With DFT (PBEsol), we obtain for Mn2Sn2Y (I4/mmm) (remark: not the ground state) a ΔHf of -0.16 eV atom⁻¹.

Calculations on Mg2PbS4Zn (P3m1) with DFT-LDA (remark: doubtful: it includes the strain energy of another functional's geometry) yield a ΔHf of -1.01 eV atom⁻¹.

With DFT-LDA, we obtain for CFeMoSi2Y2 (Cm) (remark: doubtful: it includes the strain energy of another functional's geometry) a ΔHf of -0.68 eV atom⁻¹.

Calculations on Ag2V3 (I4/mmm) with DFT (PBEsol) yield a ΔHf of 0.13 eV atom⁻¹.

With BEEF-vdW, we obtain for ordered In0.625Al0.375As0.5Sb0.5 (R3m) a ΔHf of -0.18 eV atom⁻¹.

Calculations on C5H4N2O3Te2 (P-1) with rVV10 (remark: doubtful: the cell isn't fully relaxed) yield a ΔHf of -0.29 eV atom⁻¹.

Calculations on C5H5NS3 (P-1) with rVV10 yield a ΔHf of -0.02 eV atom⁻¹.

With DFT (PBEsol), we obtain for Cl3NaSn (Cm) a ΔHf of -1.35 eV atom⁻¹.

Calculations on Ag2Au9Co (C2/m) with hybrid DFT (HSE06) (remark: doubtful: it includes the strain energy of another functional's geometry) yield a ΔHf of -0.03 eV atom⁻¹.

Calculations on In4O3 (I4/mmm) with DFT (PBEsol) yield a ΔHf of -0.76 eV atom⁻¹.

Calculations on Mo3S2Te6Zr (P3m1) with MS-PBEl (remark: doubtful: it includes the strain energy of another functional's geometry) yield a ΔHf of -0.44 eV atom⁻¹.

Calculations on Mo2Pd2Se10V (P-3m1) with hybrid DFT (HSE06) (remark: doubtful: it includes the strain energy of another functional's geometry) yield a ΔHf of -0.38 eV atom⁻¹.

Calculations on C15 Ir2U with DFT-LDA (remark: doubtful) yield a ΔHf of -0.44 eV atom⁻¹.

Calculations on Co2Mo3Ni (P-6m2) with vdW-DF-cx (remark: doubtful: it includes the strain energy of another functional's geometry) yield a ΔHf of 0.17 eV atom⁻¹.

With DFT (r2SCAN), we obtain for Co2IrRuSi4 (Pmmm) a ΔHf of -0.31 eV atom⁻¹.

With hybrid DFT (HSE06), we obtain for In2TaZn (P4/mmm) (remark: doubtful: it includes the strain energy of another functional's geometry) a ΔHf of 0.21 eV atom⁻¹.